Crystal & Case & Functional & Remark & Zinc partial atomic charge (IAO scheme, ground state) [e] \\
\hline
a-HfO$_{2}$ on a-InGaZnO$_{4}$ & Zn atom (bonded to 4 O at 1.89 to 2.14 Å; 2.4 Å from the defect's centre; 6.8 Å into the amorphous InGaZnO4 from the interface) at an O vacancy (charge +2; 6.5 Å into the amorphous InGaZnO4 from the interface) in a stack & HSE06 & one small model of the interface & 1.52 \\
a-SiO$_{2}$ on a-InGaZnO$_{4}$ & Zn atom (bonded to 5 O at 1.99 to 2.18 Å; 2.0 Å into the amorphous InGaZnO4 from the interface) in a stack & HSE06 & one small model of the interface & 1.54 \\
amorphous HfO2 on amorphous In3GaZn2O8 & Zn atom (bonded to 4 O at 1.91 to 2.05 Å; 2.4 Å into the amorphous In3GaZn2O8 from the interface) in a stack & HSE06 & one small model of the interface & 1.53 \\
a-Al$_{2}$O$_{3}$ on a-InGaZnO$_{4}$ & Zn atom (bonded to 3 O at 2.04 to 2.18 Å and 1 Ga at 2.41 Å; 3.4 Å from the defect's centre; 1.8 Å into the amorphous InGaZnO4 from the interface) at C on O's site with added H (charge +3; 0.3 Å into the amorphous InGaZnO4 from the interface) in a stack & HSE06 & one small model of the interface; includes a wider rearrangement of the stack; atoms move off their sites; a lower structure may be missing & 1.34 \\
a-HfO$_{2}$ on a-InGa$_{3}$Zn$_{2}$O$_{8}$ & Zn atom (bonded to 1 F at 1.96 Å and 3 O at 2.02 to 2.04 Å; bonded to the added F; 2.3 Å into the amorphous InGa3Zn2O8 from the interface) at an O vacancy with added F (charge +1; 0.8 Å into the amorphous InGa3Zn2O8 from the interface) in a stack & HSE06 & one small model of the interface; includes a wider rearrangement of the stack & 1.56 \\
a-Al$_{2}$O$_{3}$ on a-In$_{3}$GaZn$_{2}$O$_{8}$ & Zn atom (bonded to 3 O at 1.86 to 2.05 Å; 2.5 Å from the defect's centre; 1.9 Å into the amorphous In3GaZn2O8 from the interface) at an O vacancy with added F (charge +1; 2.6 Å into the amorphous In3GaZn2O8 from the interface) in a stack & HSE06 & one small model of the interface & 1.50 \\
a-Al$_{2}$O$_{3}$ on a-InGaZn$_{4}$O$_{7}$ & Zn atom (bonded to 3 O at 1.93 to 2.00 Å; 0.2 Å into the amorphous InGaZn4O7 from the interface) in a stack & HSE06 & one small model of the interface & 1.52 \\
a-Al$_{2}$O$_{3}$ on a-InGa$_{3}$Zn$_{2}$O$_{8}$ & Zn atom (bonded to 3 O at 1.92 to 2.12 Å and 1 Cl at 2.36 Å; bonded to the added Cl; 0.2 Å into the amorphous InGa3Zn2O8 from the interface) at an O vacancy with added Cl (charge +1; 0.8 Å into the amorphous InGa3Zn2O8 from the interface) in a stack & HSE06 & one small model of the interface & 1.52 \\